According to r²SCAN, tetragonal NbVO5 in P4/nmm, #129 (uniaxially strained by +1% along [001]) has an energy relative to the unstrained cell of 0.219 meV/atom and a uniaxial stress, positive in tension of 0.806 GPa.